Calculated properties

Within PBE+D3, CeMoO4Cl (Pc) is found to have a heat of formation of -2.5 eV/atom.

Within GGA-PBE, TmAu₃ (Pmmn, orthorhombic) is found to have a heat of formation of -0.7 eV/atom.